Calculated properties

polar orthorhombic (Pca21) Hf0.5Zr0.5O2 with Gd on 6.25% of the cation sites, Si on 3.12% of the cation sites and compensating vacancies on 1.56% of the O sites, stress-free, one quasi-random Zr15Hf14Gd2SiO63 cell, uniform polarization reversal with oxygen crossing the cation planes, through Pbcm / DFT (PBEsol) (remark: not checked against measurements) / polarization switching barrier: 133.3 meV per formula unit / energy offset of the reversed-polarization state from the starting state, without dopant migration: 11.7 meV per formula unit / ferroelectric polarization Ps along c, half of the total reversal 2P_s: 70.6 μC/cm2
HfO2:Y,F (Pbcn, Y cation fraction 6.25%, F anion fraction 3.12%), zero external stress, random alloy modelled by one Hf30Y2O62F2 SQS / DFT (PBEsol) (remark: not checked against measurements) / pseudocubic short-axis length: 4.934 Å / intermediate pseudocubic lattice constant: 5.216 Å / pseudocubic long-axis length: 5.712 Å
amorphous InGaZnO4 (cooled at 3 K/ps), Ga atom (bonded to 4 O; 3.52 Å from the defect) at interstitial H (charge -1; as H on metal; nearest metals Ga at 1.6 Å, In at 2.1 Å, Zn at 2.6 Å, Zn at 3.2 Å and Zn at 3.3 Å) / HSE06 on r2SCAN geometries (remark: such values missed their lab check; a learned potential made the glass; usually not the lowest form at this charge; includes a lasting rearrangement of the glass) / C_Q(⁷¹Ga): 18.2 MHz
(Y_Hf, V_O) defect pair at the 180° domain wall parallel to (100) in the polar orthorhombic Pca2₁ phase of HfO2, with the tetragonal pattern reversed and the polar layers in register, charge +1, defect at (0, 0, 0) and (0.25, -0.25, 0.25) of the non-polar parent's cell, 3-fold O site, one defect per 51 Å² of wall, wall moving with oxygen crossing the cation plane / PBEsol on r2SCAN+rVV10 geometries (remark: not checked against measurements) / domain-wall motion barrier without the defect, for the same wall area: 0.103 eV
gas-phase ion-pair formation e⁻ + InH2(NHtBu) → InH2⁻ + NHtBu⁺ (rearranged) + e⁻ / CCSD(T)//ωB97X-D3(BJ) (remark: not checked against measurements) / thermochemical threshold at 0 K: 6.75 eV
interstitial oxygen in amorphous indium gallium oxide (In:Ga = 3:1), at a site where it rests at charge 0 as a peroxide ion, with O bonded to In at 2.13 Å, In at 2.32 Å, In at 2.38 Å, and O bonded to In at 2.14 Å, In at 2.15 Å, Fermi level at the conduction band minimum, against ½O2 / hybrid DFT (HSE06) (remark: a learned potential made the glass; not checked against measurements, and a related check on crystals missed; one site in one model) / defect formation energy, q = 0: 1.23 eV
perovskite-type CdTiO3, stress-free, space group Pna21, pseudocubic axes a ≤ b ≤ c / DFT (PBEsol) (remark: the same calculation in PBEsol on the r2SCAN+rVV10 structure missed its lab check) / high-frequency dielectric constant along a: 7.08 / high-frequency dielectric constant along b: 7.08 / cc component of the high-frequency dielectric tensor ε∞: 6.80
subsurface H_i in CoSi2(111) (Si termination), least strongly bound atom of the H adlayer (10.1 nm⁻², 5 per cell), lowest-energy site at a depth of up to 2.58 Å, other adatoms remaining on the surface / RPBE on rescaled rev-vdW-DF2 geometries (remark: the same calculation in rev-vdW-DF2 missed its lab check on pure metals; the thin clean slab is slightly more stable with its upper planes slid) / energy relative to adsorbed H: 1.26 eV
hydroxylated α-Al2O3(0001) (15.3 bridging OH/nm²), Zn atom (in C2H5Zn; bonded to C, and to 3 O of the surface) of the adsorbed product of the step O-H* + ZnEt2 → O-ZnEt* + C2H6, surface coverage 0.73 nm⁻² / r2SCAN ΔSCF on r2SCAN+rVV10 geometries (remark: not checked against measurements; the product may have lower forms) / core-level Zn 2p3/2 binding-energy shift (relative to Zn bonded to 2 C in gaseous ZnEt2): -2.79 eV / initial-state part of the Zn 2p3/2 shift (relative to Zn bonded to 2 C in gaseous ZnEt2): -2.05 eV / final-state (screening) part of the Zn 2p3/2 shift (relative to Zn bonded to 2 C in gaseous ZnEt2): -0.74 eV
Rh2Si [Pnma], off-center N on the Rh site, 4c rhodium site, first neighbor a silicon atom 2.39 Å away / DFT (r2SCAN) / relaxation volume in a 192-site supercell: 0.4 Å³ / nearest defect atom–Si distance: 1.75 Å / distance of the N defect atom from the centre of its site: 1.09 Å / net atomic charge of the N defect atom from Bader analysis: -1.75 e
wurtzite CdSe [P63mc], B on Cd's site / hybrid DFT (HSE06) / distance between B and its nearest neighbor Se in the +1 charge state: 2.12 Å / B off-site displacement, q = +1: 0.01 Å
GaAs (gallium arsenide), interstitial silver atom (Ag_{i}), chemical potentials referenced to the elemental phases / rev-vdW-DF2 with HSE06 band edges (remark: a lower state may be missing; not checked against measurements) / defect formation energy at mid-gap: 2.09 eV / most stable charge state with the Fermi level at midgap: 1 e
HF on the diamond (100) (2×1) reconstructed surface with each dimer atom capped by one H, molecular adsorbate, areal density 0.99 nm⁻² / r2SCAN+rVV10 / net atoms-in-molecules (Bader) charge on the adsorbate: -0.03 e / E_vac(after adsorption) − E_vac(before adsorption): 0.54 eV
HfN [Fm-3m], Mn migration by the vacancy mechanism, on Hf's site, paired with a vacancy of Hf / RPBE on r2SCAN geometries (remark: not checked against measurements) / vacancy–solute binding energy, positive for attraction: -0.01 eV
amorphous indium gallium zinc oxide (In:Ga:Zn = 4:2:3 in atomic ratio) with interstitial hydrogen / DD-PBE0 (remark: a learned potential made the glass; not checked against measurements; leaves out levels buried in the valence band; some of its traps are shallow in r2SCAN, and may ionise in a larger cell) / standard deviation over sites of the filled Kohn-Sham defect level (charge -1, as a hydroxyl beside two trapped electrons): 0.48 eV
HfCl2 adsorbed on Si-terminated HfSi(210) (axes b < c < a) / optB88-vdW//rev-vdW-DF2 (remark: the same calculation in rev-vdW-DF2 missed its lab check) / formation energy referenced to solid Hf and gas-phase HCl and H2: -4.21 eV
monoclinic HfO2 [P21/c], Co on Hf's site, net spin 5 μB at charge 0 and 4 μB at charge -1 / DD-r2SCAN (remark: the same atoms are lower as another defect; the host also self-traps holes; from an extrapolated curve; such barriers missed their lab check, and real ones can be far lower) / hole capture barrier Eb (classical, CCD, initial charge state q = -1): 0.00 eV / Eb (Marcus), hole capture, q = -1: 0.00 eV
the reaction cyclo[CH2CH2CHCHCH]* → CpH* + H* on Sc/Si-terminated ScSi(010) (axes c < a < b) / r2SCAN+rVV10//rev-vdW-DF2 (remark: the same calculation in rev-vdW-DF2 missed its lab check; the barrier may be too low, as DFT didn't follow the whole path) / reaction barrier measured from the adsorbed reactant: 0.90 eV
HCl on bare beta-Si3N4(10-10), coverage 0.76 per nm², reacted: split into Cl (on Si) and H (on N), 1 Cl-H bond opened / HSE06-D3//r2SCAN+rVV10 (remark: not checked against measurements; other products may be lower) / reactive adsorption energy E_ads vs. gas-phase adsorbate (more negative = stronger binding): -4.28 eV
La_Al substitutional defect at the 180° DW on (10-10) in wz-AlN, zigzag inversion domain boundary (IDB*), charge state q = 0, one defect per 93 Å² of wall, planar wall motion / r2SCAN on r2SCAN+rVV10 geometries (remark: not checked against measurements) / activation energy of the single wall step that crosses the defect, taken in the easier direction: 3.485 eV / domain-wall step barrier through the defect, harder direction: 3.522 eV / overall barrier to wall passage through the defect, lower-barrier direction: 3.618 eV / overall DW propagation barrier across the defect site (harder direction): 3.674 eV / domain-wall motion barrier without the defect, for the same wall area: 3.110 eV
clean (111) surface of platinum, tetrakis(dimethylamido)hafnium adsorbed on a full inhibitor layer of acetylacetone (enol) (bound by Hacac → C5H7O2* + ½ H2; 2.4 per nm²), simulation cell cross-section 1.67 nm² / transition-state theory on optB88-vdW//r2SCAN+rVV10 (remark: not checked against measurements; with estimated vibrations) / common logarithm of k_des in s⁻¹ for the molecularly adsorbed species leaving intact at 150 °C: 10.5 / common logarithm of k_des in s⁻¹ for the molecularly adsorbed species leaving intact at 250 °C: 12.9
electron-attachment-induced OH loss from gas-phase CF3SO3H giving CF3SO2⁻, parent molecule: trifluoromethanesulfonic acid / CCSD(T)//ωB97X-D3(BJ) (remark: not checked against measurements) / thermochemical threshold at 0 K: 0.29 eV
aqueous [B(C2H4NO2)(OH)3]⁻, tetrahedral, singlet, ligand bound by 1 amine N; ligand, in any protonation state: glycinate / ωB97M-V/SMD//B3LYP-D4 with no outer waters / ligand amine N–B Wiberg bond order: 0.53 / min. B–O(hydroxo) Wiberg bond order (WBO): 0.82 / maximum boron–hydroxide bond order (Wiberg): 0.86
tetragonal (P42/nmc) ZrO2 with uncompensated O vacancies on 1.56% of the O sites, sharing the in-plane lattice of the polar phase's (001) film at +2% biaxial strain, in the orientation where its own energy is lowest, Zr32O63 computational cell / DFT (r2SCAN) (remark: not checked against measurements; the tetragonal cell is distorted, and is tetragonal only on average) / pseudocubic short-axis length: 5.153 Å / intermediate pseudocubic lattice constant: 5.174 Å / pseudocubic long-axis length: 5.390 Å